Calculated properties

With DFT (r2SCAN), we obtain for CsCuCdO2 (space group P2/c) an effective mass of electrons of 0.88 m₀.
With DFT (r2SCAN), we obtain for CeLaO2Se (space group P3m1) a Ce magnetic moment of 0.91 μ_B.